Calculated properties

We ran r2SCAN molecular dynamics on one impact of a neutral 25 eV Ar atom on initially bare monoclinic HfO2(-111), after adding 10.7 HCl per nm² (normal incidence, impact line 1.65 Å from a Cl atom 1.4 Å below the top and 0.67 Å from a H atom 4.0 Å below the top, slab at 0 K) (remark: not checked against measurements; a longer run might end differently; one trajectory, not a mean) and found that its number of original slab bonds still broken between the remaining atoms after relaxation is 2 and its number of bonds formed anew between the slab's remaining atoms, relaxed structure is 6.

We ran r2SCAN molecular dynamics on one impact of a neutral 25 eV H atom on uncovered Ru(0001) substrate (perpendicular impact, aimed 0.77 Å laterally from a surface Ru atom at the very top and 1.30 Å from a deeper Ru atom 2.0 Å beneath the top, 0 K slab) (remark: not checked against measurements; one trajectory, not a mean; leaves out the loss to the electrons, which may be larger) and found that its substrate broken-bond count (final state) is 0.00.

We ran RPBE molecular dynamics on one impact of a neutral 35 eV Ar atom on GaN(0001) with three Cl for every four top Ga atoms (normal incidence, b(Cl) = 1.42 Å and b(Ga) = 0.16 Å, with Cl 1.8 Å above and Ga 0.1 Å below the top, Ts = 0 K) (remark: not checked against measurements; one trajectory, not a mean) and found that its number of original slab bonds still broken between the remaining atoms after relaxation is 6 and its number of bonds formed anew between the slab's remaining atoms, relaxed structure is 6.

When one impact of a neutral 25 eV H atom on Si-CH3-capped amorphous SiO2 with 4.1 groups per nm² (incident along the normal, on a line that passes 0.98 Å from H 1.2 Å above the top and 1.54 Å from H 1.4 Å above the top, slab at 0 K) is calculated with r2SCAN molecular dynamics (remark: not checked against measurements; the slab is thin for this impact; one trajectory, not a mean; a learned potential made the glass), the substrate broken-bond count (final state) is 0.00.